DFT results

Q: What does r2SCAN give for MgSiP2 (space group Pna21) (remark: signs depend on the cell's orientation)?
A: The second-harmonic coefficient (d33) is 31.3 pm/V, the second-harmonic coefficient (d32) is -20.2 pm/V and the second-harmonic coefficient (d31) is -20.0 pm/V.

Q: What does r2SCAN give for SrAl2As2O7 (space group R32) (remark: signs depend on the cell's orientation)?
A: The second-harmonic coefficient (d11) is 1.60 pm/V.

Task: estimate the r2SCAN result for BaSi7P10 (space group P1) (remark: signs depend on the cell's orientation).
Answer: second-harmonic coefficient (d14) -23.4 pm/V, second-harmonic coefficient (d22) -20.6 pm/V, second-harmonic coefficient (d13) 12.3 pm/V and second-harmonic coefficient (d16) -0.80 pm/V

Q: What does r2SCAN give for Ag3GeF7 (space group Cm) (remark: signs depend on the cell's orientation)?
A: The second-harmonic coefficient (d33) is 9.42 pm/V, the second-harmonic coefficient (d13) is -5.52 pm/V, the second-harmonic coefficient (d31) is 3.77 pm/V, the second-harmonic coefficient (d11) is -1.97 pm/V, the second-harmonic coefficient (d32) is -1.95 pm/V and the second-harmonic coefficient (d12) is 1.02 pm/V.

Q: What does r2SCAN give for ordered Mg0.75Zn0.25O (space group P-43m) (remark: signs depend on the cell's orientation)?
A: The second-harmonic coefficient (d14) is -1.71 pm/V.

Q: What does r2SCAN give for Zn2SnSiP4 (space group I-4) (remark: signs depend on the cell's orientation)?
A: The second-harmonic coefficient (d14) is -60.8 pm/V and the second-harmonic coefficient (d31) is -16.4 pm/V.

Q: What does r2SCAN give for C4H6O7Sr (space group P21) (remark: signs depend on the cell's orientation)?
A: The second-harmonic coefficient (d16) is 0.44 pm/V, the second-harmonic coefficient (d22) is -0.25 pm/V, the second-harmonic coefficient (d14) is 0.16 pm/V and the second-harmonic coefficient (d23) is -0.10 pm/V.

Task: estimate the r2SCAN result for PtF4 (space group Fdd2) (remark: signs depend on the cell's orientation).
Answer: second-harmonic coefficient (d31) -14.8 pm/V, second-harmonic coefficient (d32) -12.0 pm/V and second-harmonic coefficient (d33) 0.83 pm/V

Task: estimate the r2SCAN result for Ga3AsTe2Se (space group Cm) (remark: signs depend on the cell's orientation).
Answer: second-harmonic coefficient (d32) -89.3 pm/V, second-harmonic coefficient (d13) -77.3 pm/V, second-harmonic coefficient (d11) 54.5 pm/V, second-harmonic coefficient (d12) -44.4 pm/V, second-harmonic coefficient (d33) 39.8 pm/V and second-harmonic coefficient (d31) 27.3 pm/V

Q: What does r2SCAN give for Zr3Ni4Bi4 (space group I-42m) (remark: signs depend on the cell's orientation)?
A: The second-harmonic coefficient (d14) is -255 pm/V.

Q: What does r2SCAN give for BaB4S7 (space group Pmn21) (remark: signs depend on the cell's orientation)?
A: The second-harmonic coefficient (d33) is -17.6 pm/V, the second-harmonic coefficient (d31) is 8.16 pm/V and the second-harmonic coefficient (d32) is 4.79 pm/V.

Q: What does r2SCAN give for Zn4V2O9 (space group P21) (remark: signs depend on the cell's orientation)?
A: The second-harmonic coefficient (d14) is 1.21 pm/V, the second-harmonic coefficient (d23) is 0.40 pm/V, the second-harmonic coefficient (d16) is -0.29 pm/V and the second-harmonic coefficient (d22) is 0.14 pm/V.

Task: estimate the r2SCAN result for langasite-type Ca3Ga3TaSi2O14 (remark: signs depend on the cell's orientation).
Answer: second-harmonic coefficient (d11) -0.89 pm/V

Task: estimate the r2SCAN result for bikitaite (LiAlSi2O6·H2O) (space group P1) (remark: signs depend on the cell's orientation).
Answer: second-harmonic coefficient (d11) -0.41 pm/V, second-harmonic coefficient (d13) 0.12 pm/V, second-harmonic coefficient (d32) -0.10 pm/V, second-harmonic coefficient (d33) 0.08 pm/V, second-harmonic coefficient (d22) -0.07 pm/V and second-harmonic coefficient (d16) 0.06 pm/V

Task: estimate the r2SCAN result for YInS3 (space group Ama2) (remark: signs depend on the cell's orientation).
Answer: second-harmonic coefficient (d33) -12.8 pm/V, second-harmonic coefficient (d31) 12.1 pm/V and second-harmonic coefficient (d32) 2.70 pm/V

Task: estimate the r2SCAN result for SnGe3Se4 (space group Pm) (remark: signs depend on the cell's orientation).
Answer: second-harmonic coefficient (d12) 69.1 pm/V, second-harmonic coefficient (d11) 44.2 pm/V, second-harmonic coefficient (d33) -19.7 pm/V, second-harmonic coefficient (d31) -17.0 pm/V, second-harmonic coefficient (d32) -1.71 pm/V and second-harmonic coefficient (d13) 1.56 pm/V

Task: estimate the r2SCAN result for BaSrHf2O6 (space group I-42m) (remark: signs depend on the cell's orientation).
Answer: second-harmonic coefficient (d14) -0.56 pm/V

Q: What does r2SCAN give for zinc-blende MgSe (space group F-43m) (remark: signs depend on the cell's orientation)?
A: The second-harmonic coefficient (d14) is 3.44 pm/V.

Q: What does r2SCAN give for Mg3Ti2O7 (space group Cmc21) (remark: signs depend on the cell's orientation)?
A: The second-harmonic coefficient (d33) is -12.1 pm/V, the second-harmonic coefficient (d32) is -3.00 pm/V and the second-harmonic coefficient (d31) is -0.61 pm/V.

Task: estimate the r2SCAN result for In3PS3 (space group Pmn21) (remark: signs depend on the cell's orientation).
Answer: second-harmonic coefficient (d31) 29.2 pm/V, second-harmonic coefficient (d32) -25.7 pm/V and second-harmonic coefficient (d33) 7.68 pm/V

Task: estimate the r2SCAN result for (ClO2)GeF5 (space group C2221) (remark: signs depend on the cell's orientation).
Answer: second-harmonic coefficient (d14) 3.16 pm/V

Q: What does r2SCAN give for PtSiS (space group Pca21) (remark: signs depend on the cell's orientation)?
A: The second-harmonic coefficient (d33) is -7.03 pm/V, the second-harmonic coefficient (d31) is 1.74 pm/V and the second-harmonic coefficient (d32) is -0.63 pm/V.

Task: estimate the r2SCAN result for Sr2ZnSb2 (space group Cmc21) (remark: signs depend on the cell's orientation).
Answer: second-harmonic coefficient (d33) -107 pm/V, second-harmonic coefficient (d32) 15.5 pm/V and second-harmonic coefficient (d31) -11.6 pm/V

Q: What does r2SCAN give for HgBeS2 (space group Pna21) (remark: signs depend on the cell's orientation)?
A: The second-harmonic coefficient (d33) is -38.4 pm/V, the second-harmonic coefficient (d32) is 18.0 pm/V and the second-harmonic coefficient (d31) is 8.96 pm/V.